First-principles data

When SnIn9Ca2 [P4/mmm, #123] is calculated with DFT-r2SCAN, the absorption of a small sphere in water (400 to 700 nm) is 7.6 μm²/μm³ and the absorption of a small sphere in water (700 to 1350 nm) is 1.3 μm²/μm³.